Crystal	Space group	System	Method	Remark	Result
Sr2ZnSbP	Cmc21	-	r2SCAN+rVV10	-	vibrational Helmholtz free energy at 50 K 25 meV/atom; vibrational Helmholtz free energy at 100 K 19 meV/atom; vibrational Helmholtz free energy at 200 K -4 meV/atom; vibrational Helmholtz free energy at 298 K -40 meV/atom; vibrational Helmholtz free energy at 600 K -191 meV/atom; vibrational Helmholtz free energy at 1000 K -451 meV/atom
As3 N1 Sn2 Zn2	C2, #5	-	DFT (r2SCAN)	without LO-TO splitting	highest optical phonon frequency at Γ 510 1/cm
La2 Mg1 O4	Cmce, #64	-	DFT (r2SCAN)	-	E_above_hull 35 meV/atom; atomization energy per atom 6.44 eV atom⁻¹; density ρ 6.32 g/cm^3
Ir1 Ni1 Zn2	P4/mmm, #123	-	DFT (r2SCAN)	-	plasma frequency ω$_{p}$ 5.6 eV; ⟨v_F²⟩^(1/2) 0.73 ×10⁶ m/s; logarithmic moment ω$_{ln}$ of the Eliashberg function 13 meV; Allen–Dynes root-mean-square phonon frequency ω$_{2}$ 16 meV; EPC constant λ × second moment of the phonon energy ⟨ω²⟩ 30 meV²; median phonon energy weighted by α²F(ω)/ω 13 meV
YNiBC	P4/nmm	electrons	r2SCAN + SOC	The undoped crystal's own electrons and holes change the coefficient by 10 μV/K or more up to 10²¹ per cm³ at 300 K, up to 10²¹ at 600 K and up to 10²¹ at 900 K, and the second set's often at heavier doping and lower temperature too. Those values hang on the overlap, and on giving electrons and holes the same relaxation time. r2SCAN can close a real gap. HSE06 gives these bands no gap	max. power factor/τ (T = 300 K) 0.56 ×10¹⁰ W/(m K² s); max. power factor/τ (T = 600 K) 1.7 ×10¹⁰ W/(m K² s); max. power factor/τ (T = 900 K) 4.2 ×10¹⁰ W/(m K² s)
KBi2CuS4	Cmc21	-	DFT (r2SCAN)	signs depend on the cell's orientation	electro-optic coefficient r$_{33}$ 38.3 pm/V; electro-optic coefficient r$_{23}$ 7.80 pm/V; electro-optic coefficient r$_{51}$ 5.13 pm/V; electro-optic coefficient r$_{42}$ 1.93 pm/V; electro-optic coefficient r$_{13}$ -1.34 pm/V
AgAlSiTe4	I-4	at 300 K	r2SCAN+rVV10	-	κ$_{L}$ along a 2.5 W/m-K; lattice thermal conductivity along [010] 2.5 W/m-K; κ$_{lat}$ (c axis) 2.5 W/m-K
Bi1 Ga1 Te1	Cm, #8	-	r2SCAN and r2SCAN+rVV10	-	ε$_{s}$ 11
O5 Sc2 Zn2	R3m, #160	T = 300 K	DFT (r2SCAN)	-	κ$_{L}$ along a 12 W/m-K; lattice thermal conductivity along [010] 12 W/m-K; κ$_{lat}$ (c axis) 8.1 W/m-K
Br6 Cd1 K4	R-3c, #167	holes in the valence band	r2SCAN + SOC	The holes are so heavy that they may hop rather than move in bands, which the calculation assumes	thermopower at 900 K for a doping level of 1e+18 cm⁻³ 829 uV/K; thermopower at 900 K for a doping level of 1e+19 cm⁻³ 631 uV/K; thermopower at 900 K for a doping level of 1e+20 cm⁻³ 432 uV/K; thermopower at 900 K for a doping level of 1e+21 cm⁻³ 234 uV/K
MnRh	Pm-3m	-	DFT (r2SCAN)	-	average on-site harmonic force constant for manganese 144 N/m; average on-site harmonic force constant for rhodium 140 N/m
Ag3(SeO4)F	P-43m	-	DFT (r2SCAN)	without LO-TO splitting	highest optical phonon frequency at Γ 813 1/cm